Relaxed structures from a DFT study of a Si vacancy near the interface of HfO2/SiO2 on Si(110)

They can include metastable forms and reference structures, such as a clean host or a free molecule. Learned potentials proposed many of the starting structures, and made any amorphous part.

A periodic cell (H8Hf68O260Si243, charge -1, net moment 1 μB), relaxed in HSE06:
579
Lattice="10.8885 11.549 0 -10.8885 11.549 0 -0.6497 0.8591 35.8661" pbc="T T T"
Si -4.11 7.976 0.245
Si 2.389 17.432 0.201
Si -2.897 17.589 0.244
Si -2.766 6.008 0.33
Si 6.665 8.005 0.258
Si -8.35 9.88 0.27
Si 2.524 9.881 0.267
Si -4.165 15.543 0.324
Si 1.165 19.486 0.328
Si -2.953 10.056 0.382
Si 7.875 10.053 0.352
Si 6.801 15.543 0.361
Si 0.993 3.861 0.525
Si -4.387 11.931 0.531
Si -2.809 13.626 0.52
Si 8.114 13.608 0.531
Si -8.32 13.688 0.468
Si 2.587 13.71 0.492
Si -9.673 11.78 0.568
Si 1.224 11.798 0.563
Si 6.494 11.956 0.551
Si 1.105 15.516 0.557
Si 3.694 6.092 1.933
Si 5.211 7.945 2.144
Si -0.03 8.009 2.092
Si 3.936 17.548 2.084
Si -5.551 7.93 2.164
Si -6.985 9.819 2.219
Si 3.846 9.863 2.232
Si -5.669 15.738 2.184
Si -1.582 17.558 2.247
Si -1.483 6.112 2.321
Si -1.542 9.828 2.304
Si 5.364 15.653 2.272
Si -0.194 19.495 2.278
Si -1.585 21.432 2.273
Si -1.469 2.142 2.445
Si -0.155 11.736 2.441
Si -5.722 11.796 2.4
Si 5.167 11.792 2.423
Si -1.472 13.672 2.414
Si -6.979 13.771 2.365
Si 3.934 13.77 2.391
Si -0.223 15.636 2.443
Si -0.151 0.207 2.451
Si -0.231 4.11 2.47
Si 2.509 6.072 4.069
Si 6.552 7.915 4.123
Si 2.58 17.567 4.105
Si -2.874 6.034 4.205
Si -4.271 7.926 4.162
Si 1.077 7.955 4.157
Si -8.33 9.818 4.183
Si 2.521 9.813 4.199
Si 7.947 9.827 4.197
Si -2.912 9.853 4.206
Si -4.274 11.77 4.244
Si -2.967 13.728 4.22
Si -4.317 15.685 4.15
Si 6.656 15.666 4.232
Si -2.929 17.58 4.174
Si 1.173 19.468 4.196
Si 1.191 4.132 4.301
Si -9.652 11.761 4.29
Si 1.224 11.769 4.288
Si 6.622 11.77 4.255
Si -8.371 13.746 4.256
Si 2.521 13.741 4.264
Si 7.96 13.701 4.273
Si 1.187 15.674 4.296
Si 3.862 6.021 6.043
Si -1.545 6.03 6.143
Si -5.625 7.92 6.085
Si -0.167 7.937 6.146
Si 5.24 7.922 6.077
Si -6.972 9.841 6.117
Si -1.557 9.845 6.14
Si 3.897 9.845 6.115
Si -5.639 11.786 6.141
Si -0.205 11.785 6.135
Si 5.248 11.775 6.147
Si 10.697 11.765 6.141
Si -6.983 13.721 6.144
Si -1.568 13.724 6.143
Si 5.266 15.641 6.128
Si -5.647 15.659 6.094
Si -1.567 17.566 6.106
Si 3.897 17.557 6.088
Si -0.177 19.467 6.129
Si -1.561 21.381 6.123
Si -1.534 2.163 6.177
Si -0.185 4.106 6.213
Si 3.911 13.718 6.152
Si -0.197 15.651 6.2
Si -2.919 6.011 8.039
Si 2.55 6.001 8.039
Si -4.298 7.918 8.021
Si 6.579 7.917 8.006
Si -8.33 9.848 8.049
Si 7.948 9.834 8.046
Si -9.687 11.768 8.012
Si 1.191 11.778 8.008
Si -4.287 15.634 8.024
Si -2.929 17.561 8.017
Si 1.202 19.477 8.042
Si 1.186 4.084 8.131
Si 1.198 7.937 8.057
Si -2.938 9.842 8.055
Si 2.552 9.855 8.055
Si -4.283 11.783 8.055
Si 6.609 11.781 8.057
Si -8.345 13.711 8.059
Si -2.92 13.714 8.081
Si 2.545 13.709 8.064
Si 7.98 13.706 8.099
Si 1.18 15.628 8.123
Si 6.618 15.629 8.054
Si 2.554 17.54 8.053
Si -1.497 6.024 9.902
Si -5.663 7.909 9.942
Si 5.221 7.913 9.933
Si -0.217 11.755 9.854
Si 10.675 11.752 9.854
Si -1.502 17.569 9.881
Si -0.163 19.488 9.948
Si -1.505 2.147 10.008
Si 3.888 5.959 10.005
Si -0.159 7.944 9.964
Si -7.002 9.848 10.014
Si -1.56 9.841 9.964
Si 3.883 9.854 10.016
Si -5.648 11.779 9.965
Si 5.243 11.778 9.968
Si -7.022 13.711 10.006
Si -1.513 13.698 9.993
Si 3.867 13.711 10.012
Si -5.609 15.604 9.974
Si 5.284 15.6 9.993
Si 3.892 17.504 10.02
Si -1.56 21.389 9.955
Si -0.184 4.098 10.062
Si -0.188 15.645 10.054
Si -9.787 11.751 11.739
Si 1.1 11.752 11.738
Si -2.822 6.019 11.79
Si -4.208 7.899 11.771
Si 6.677 7.899 11.761
Si -4.245 11.788 11.838
Si 6.645 11.791 11.841
Si -8.54 13.738 11.84
Si 2.347 13.737 11.844
Si -4.062 15.593 11.776
Si 6.832 15.593 11.792
Si -2.827 17.568 11.772
Si 1.222 7.886 11.869
Si -2.879 9.845 11.924
Si 8.008 9.845 11.917
Si 1.219 19.433 11.856
Si 2.525 5.96 11.97
Si -8.392 9.86 11.95
Si 2.498 9.863 11.955
Si -2.809 13.628 11.959
Si 8.084 13.627 11.971
Si 2.522 17.507 11.976
Si 1.01 4.089 12.114
Si 1.006 15.637 12.109
Si -5.535 15.667 13.509
Si 5.352 15.666 13.517
Si -5.756 11.995 13.593
Si 5.133 11.998 13.597
Si -7.068 13.907 13.586
Si 3.817 13.908 13.59
Si -5.527 8.021 13.669
Si 5.363 8.021 13.664
Si -6.816 9.935 13.724
Si 4.075 9.936 13.728
Si -0.154 11.722 13.686
Si -0.154 23.271 13.686
Si -1.627 6.006 13.792
Si 4.051 6.02 13.785
Si -0.098 7.794 13.77
Si -1.423 9.698 13.822
Si -1.633 17.553 13.776
Si 4.048 17.568 13.791
Si -0.106 19.342 13.758
Si -1.426 21.248 13.816
Si -1.687 1.909 14.099
Si -0.465 4.001 14.134
Si -1.69 13.457 14.088
Si -0.472 15.549 14.126
O -9.684 11.864 14.666
O 1.204 11.871 14.666
H -5.037 12.23 14.848
H 5.853 12.243 14.849
H -2.609 6.216 14.893
H -2.619 17.766 14.872
O 6.326 8.348 14.956
O -4.566 8.35 14.962
O -7.606 14.346 15.117
O 3.28 14.346 15.122
O 0.808 7.81 15.177
O -5.267 15.523 15.178
O 5.619 15.523 15.185
O 0.802 19.352 15.164
O 3.498 5.489 15.28
O -2.161 9.341 15.262
O 3.495 17.038 15.286
O -2.164 20.894 15.257
O -7.065 9.716 15.352
O 3.833 9.708 15.356
O -2.651 13.027 15.389
O 8.239 13.028 15.399
O 0.225 4.231 15.646
O 0.212 15.778 15.641
Si -6.787 15.596 15.829
Si 4.098 15.596 15.835
Si -3.633 9.237 15.927
Si 7.253 9.238 15.923
O -4.048 10.798 16.119
O 6.835 10.799 16.116
Si -9.66 11.528 16.232
Si 1.238 11.537 16.231
O 0.413 10.156 16.376
O 0.405 21.694 16.37
Si 0.897 20.164 16.544
Si 0.902 8.626 16.555
Si -3.269 12.139 16.62
Si 7.615 12.137 16.625
Si -7.472 9.899 16.88
Si 3.425 9.905 16.882
O -8.221 11.337 16.927
O 2.682 11.346 16.917
O -10.398 12.687 17.016
O 0.508 12.696 17.022
Si -0.142 4.497 17.184
O 2.396 8.678 17.176
Si -0.156 16.041 17.179
O 2.391 20.216 17.164
O -3.708 8.497 17.347
O 7.177 8.5 17.345
O -1.498 5.376 17.357
O -6.843 15.477 17.421
O 4.046 15.477 17.425
O -1.515 16.915 17.35
O -4.344 12.976 17.523
O 6.544 12.972 17.536
O 8.784 11.647 17.638
O -2.097 11.659 17.635
O -0.067 8.031 17.674
O -0.069 19.567 17.666
O -0.466 3.164 18.032
O 1.046 5.255 17.983
O -0.475 14.709 18.03
O 1.028 16.799 17.982
O -6.392 9.9 18.085
O 4.503 9.912 18.09
Si 0.478 1.925 18.398
Si 0.484 13.483 18.404
O -3.846 17.438 18.647
Si -2.245 5.755 18.713
O -3.833 5.89 18.654
Si -2.258 17.298 18.708
O -8.951 13.853 19.003
O 1.938 13.872 19.014
Si -4.359 13.356 19.104
Si 6.53 13.354 19.117
O -1.902 7.33 19.163
Hf -4.026 7.944 19.177
Si -0.404 8.006 19.229
O -1.911 18.874 19.153
Hf -4.033 19.489 19.172
Si -0.41 19.542 19.22
O -3.576 14.723 19.343
Hf -7.231 15.262 19.336
Hf 3.665 15.266 19.342
O 7.318 14.719 19.355
Hf -1.752 11.143 19.487
Hf 9.128 11.127 19.487
O -0.102 1.011 19.64
Si 1.247 5.543 19.584
Si -6.659 9.48 19.648
O -0.095 12.568 19.645
Si 1.236 17.078 19.584
O -6.104 7.907 19.674
O 4.779 7.911 19.669
Si 4.23 9.486 19.651
O -5.866 13.606 19.746
O 2.832 5.563 19.816
O 5.024 13.609 19.759
O 2.82 17.099 19.811
O -3.153 9.629 19.874
O 7.726 9.621 19.882
O 0.595 6.988 19.973
O -0.501 9.444 19.964
O -3.607 12.17 19.964
O 7.28 12.165 19.977
O 0.583 18.524 19.971
O -0.507 20.978 19.959
O -1.891 4.991 20.095
O -8.141 9.799 20.147
O 2.746 9.804 20.144
O -1.901 16.541 20.093
O 0.575 4.377 20.469
O 0.561 15.919 20.478
O -5.871 16.33 20.507
O 5.024 16.348 20.505
Hf -3.89 4.559 20.73
O -5.632 10.135 20.706
O 5.252 10.132 20.719
Hf -3.896 16.101 20.73
O -4.177 6.733 21.027
O -4.189 18.273 21.021
Hf -9.259 12.989 21.061
Hf 1.622 13.018 21.08
O -7.877 14.48 21.12
O 3.014 14.499 21.134
Hf 4.499 6.645 21.424
Hf 4.516 18.201 21.443
O -1.842 11.293 21.529
O 9.051 11.274 21.527
Hf -3.956 10.761 21.587
Hf 6.926 10.761 21.602
O -7.698 12.019 21.811
O 3.181 12.033 21.806
Hf -0.784 4.655 21.924
Hf -0.792 16.229 21.932
O 3.104 7.968 22.032
O -10.15 11.183 21.981
O 0.733 11.204 21.992
Hf -6.285 13.642 21.974
Hf 4.596 13.654 21.995
O 3.107 19.512 22.031
O -1.329 7.459 22.107
O -4.489 14.605 22.067
O 6.394 14.617 22.069
O -1.338 18.976 22.109
Hf -0.882 9.443 22.23
Hf -8.385 9.985 22.159
Hf 2.497 9.999 22.152
Hf -0.882 20.965 22.227
O -2.801 5.033 22.524
O -2.818 16.574 22.525
O -3.081 9.217 22.595
O -5.21 11.998 22.626
O 5.661 11.997 22.629
O -3.081 20.752 22.601
O -1.433 2.877 22.7
O -1.425 14.444 22.713
O 1.02 2.146 22.804
O 3.41 5.577 22.795
Hf -3.135 7.129 22.821
O 1.034 13.704 22.841
O 3.423 17.124 22.804
Hf -3.153 18.664 22.824
O 0.96 8.784 22.943
O 0.961 20.316 22.945
O 0.527 5.549 22.986
O 0.537 17.094 22.997
O -5.262 7.401 23.131
O 5.613 7.39 23.119
Hf 10.145 12.415 23.222
Hf -0.727 12.437 23.256
Hf 1.789 6.975 23.452
Hf 1.803 18.515 23.461
O -7.117 14.435 23.712
O 3.764 14.448 23.733
O -7.087 9.992 23.785
O 3.786 10.008 23.778
Hf 7.587 14.44 23.75
Hf -3.301 14.454 23.76
O -1.072 10.498 23.894
O -2.634 12.532 23.895
O 8.235 12.512 23.861
O -1.076 22.03 23.883
O -4.898 16.217 24.47
O 5.988 16.227 24.47
Hf -6.865 16.38 24.533
Hf 4.88 8.477 24.642
O -4.589 10.108 24.643
O 6.282 10.103 24.623
Hf -5.902 11.659 24.573
Hf 4.978 11.662 24.584
Hf 4.027 16.402 24.558
Hf -5.985 8.475 24.672
Hf -8.962 13.828 24.719
O -2.537 6.71 24.763
O 3.336 7.097 24.84
O -4.82 13.404 24.813
O 6.056 13.407 24.795
Hf 1.933 13.85 24.761
O -2.541 18.228 24.76
O 3.358 18.64 24.84
O -10.679 12.678 24.989
O 0.216 12.702 25.03
O -7.743 12.306 25.238
O 2.106 4.26 25.266
O 3.149 12.32 25.271
O 2.127 15.828 25.311
O 0.7 6.798 25.361
Hf -2.588 10.528 25.408
Hf 8.281 10.487 25.386
O 0.734 18.339 25.371
O -2.928 3.5 25.647
O -2.927 15.05 25.662
Hf -3.714 5.429 26.02
O -4.998 7.072 26.032
O -1.179 9.185 25.99
Hf -3.731 16.971 26.038
O -5.015 18.614 26.014
O -1.201 20.696 25.959
Hf -1.073 7.312 26.136
Hf -1.06 18.831 26.114
O 8.91 11.963 26.45
O -1.965 12.005 26.48
O 4.525 9.213 26.622
O -5.634 11.776 26.632
O 5.275 11.791 26.648
O 3.912 5.397 26.657
O -6.333 9.209 26.662
Hf 6.429 13.892 26.738
O 3.93 16.98 26.703
Hf 1.768 5.672 26.802
O -9.271 13.566 26.848
Hf -4.432 13.859 26.755
Hf 1.8 17.247 26.85
O 1.628 13.588 26.902
O 7.365 9.803 27.049
Hf -10.972 12.014 27.018
O -3.495 9.857 27.075
Hf -0.078 12.058 27.073
O -6.464 14.085 27.202
O 4.411 14.118 27.223
O -2.293 6.12 27.35
O -2.274 17.658 27.336
O -9.143 10.802 27.374
O 1.739 10.83 27.403
Hf -7.619 12.319 27.401
Hf 3.276 12.34 27.429
O -4.637 15.783 27.434
O 6.25 15.818 27.412
O 0.151 4.676 27.546
Hf -6.348 7.331 27.542
Hf 4.476 7.322 27.485
O 2.463 7.527 27.621
O 0.19 16.214 27.591
O 2.518 19.095 27.659
Hf 5.753 10.185 27.942
O -0.109 7.404 27.993
Hf -5.113 10.22 27.959
O -0.059 18.929 27.969
Hf 1.128 9.027 28.294
Hf 1.163 20.565 28.297
O -0.409 1.704 28.438
Hf -6.491 15.708 28.423
O 2.46 4.535 28.462
O -0.501 10.41 28.533
O -4.061 13.045 28.495
O 6.804 13.214 28.515
O -0.398 13.312 28.485
Hf 4.442 15.742 28.467
O 2.499 16.107 28.515
O -0.505 21.935 28.46
Hf 1.038 3.015 28.63
Hf 1.072 14.593 28.711
Hf -1.114 5.662 29.012
O -5.372 8.489 28.984
O 5.384 8.475 28.963
O -6.614 11.406 29.014
O 4.306 11.42 29.024
Hf -1.088 17.198 28.993
O -5.976 17.58 29.038
O 5.006 17.604 29.096
O -8.25 13.366 29.229
O 2.656 13.369 29.283
O 7.975 11.258 29.549
O -2.827 11.23 29.729
O -2.607 16.15 29.723
O -2.629 4.619 29.791
Si -1.472 22.098 29.762
Si -1.332 10.641 29.92
Si 7.3 12.682 29.939
Si -3.58 12.646 29.977
O 0.158 4.247 30.075
O 1.752 8.937 30.093
O 1.788 20.502 30.105
O 0.208 15.86 30.157
O -1.88 20.633 30.196
O -6.207 14.806 30.31
O 4.714 14.836 30.353
O -1.145 6.767 30.64
O -1.542 9.243 30.619
Hf -6.802 12.671 30.586
Hf 4.109 12.665 30.612
O -2.581 13.721 30.613
O 8.369 13.683 30.583
O -1.129 18.287 30.644
Hf -5.355 7.227 30.71
Hf 5.354 7.167 30.663
O -0.425 11.594 30.84
O -4.877 12.412 30.9
O 6.041 12.43 30.907
O -0.613 22.876 30.873
Si -2.674 3.668 31.089
Si -2.721 15.27 31.064
O -3.675 18.961 31.142
Si -2.131 19.41 31.2
O -6.829 8.317 31.346
O -3.544 7.656 31.353
Si -1.945 7.922 31.43
O 3.976 8.324 31.398
O 0.412 2.135 31.521
Si 2.383 8.426 31.512
Si 2.471 19.989 31.501
Si 0.103 3.725 31.626
O 0.466 13.877 31.736
Si 0.054 15.444 31.738
Si -5.71 15.555 31.716
O -6.105 17.092 31.706
O 5.001 17.134 31.738
Si 5.259 15.567 31.751
O 1.753 6.97 31.854
O 6.846 15.333 31.925
O -4.11 15.445 31.856
O 1.835 18.561 31.912
O -1.422 3.942 32.1
O 3.278 11.736 32.12
O -7.633 11.782 32.117
Si -11.172 12.317 32.087
O -1.509 15.608 32.105
Si -0.205 12.456 32.168
O 1.318 4.423 32.436
O -8.76 9.452 32.696
O 2.011 9.456 32.682
O 1.079 16.23 32.697
O -1.839 19.947 32.698
O -6.463 14.603 32.81
O 4.439 14.675 32.848
O 9.263 12.622 32.926
O -1.606 12.653 32.943
Si 1.32 5.947 33.018
O -1.463 8.224 32.969
O -10.085 11.635 33.044
Si -8.612 10.993 33.136
O 0.849 11.72 33.119
Si 2.279 10.978 33.152
Si 1.282 17.766 33.197
O -0.243 6.058 33.419
O -0.188 18.218 33.655
Si -1.308 19.29 34.06
Si -0.96 7.283 34.188
O 2.203 6.238 34.361
Si -6.539 14.593 34.445
Si -1.911 12.737 34.525
Si 8.964 12.681 34.509
Si 4.366 14.649 34.48
O 2.257 17.99 34.488
O 2.749 10.931 34.709
O -8.175 10.977 34.703
O -2.503 18.528 34.834
H -5.664 8.801 34.922
H 5.153 8.853 34.905
O 8.159 11.329 34.911
O 8.17 14.028 34.947
O -2.766 14.061 34.924
O -8.079 14.617 34.933
O -5.767 15.95 34.902
O -2.271 6.835 35.002
O -2.645 11.355 34.959
O -5.858 13.233 35.009
O 5.035 13.276 35.03
O 2.825 14.672 34.958
O 5.146 15.995 34.962
O -0.621 20.424 34.984
O -0.485 1.205 35.196
O 0.256 7.773 35.194
O -0.478 12.913 35.208
H -0.477 16.215 35.273
H -0.667 4.368 35.353
Si 1.415 6.689 35.769
